DFT results

According to PBEsol on HSE06 geometries, an oxygen-site vacancy neighboring an aluminum substitutional on hafnium in m-HfO2 (charge 0, spin 1/2, on the O site with 3 Hf at a mean 2.08 Å, about C1 symmetry, nucleus: Hf with 6 O at 2.03 to 2.22 Å, with the most spin) (remark: hardly checked against measurements for such a metal; the orbital term is left out, and may be large; the isotropic part lacks core polarization) has an isotropic ¹⁷⁷Hf hyperfine coupling a of 208 MHz and an axial ¹⁷⁷Hf hyperfine coupling b (A∥ = a + 2b) of 13.7 MHz.